Ba8Pd3Au2 (Cmmm), 197Au Mössbauer spectroscopy by r2SCAN => quadrupole splitting (QS) at the Au site 0.29 mm/s, main component V_zz of the EFG tensor at Au 2.77 ×10²¹ V/m², quadrupole asymmetry parameter for gold 0.10
Ba2PdIrO6 (I4/m), 193Ir Mössbauer spectroscopy by r2SCAN => quadrupole splitting (QS) at the Ir site -2.97 mm/s, main component V_zz of the EFG tensor at Ir -19.2 ×10²¹ V/m², quadrupole asymmetry parameter for iridium 0.01
La2Cu4AuGe3 (P-4m2), 197Au Mössbauer spectrum by r2SCAN => quadrupole splitting (QS) at the Au site 2.47 mm/s, main component V_zz of the EFG tensor at Au 23.3 ×10²¹ V/m², quadrupole asymmetry parameter for gold 0.00
TaPd6Au (P4/mmm), 197Au Mössbauer spectrum by r2SCAN => quadrupole splitting (QS) at the Au site 0.44 mm/s, main component V_zz of the EFG tensor at Au 4.19 ×10²¹ V/m², quadrupole asymmetry parameter for gold 0.00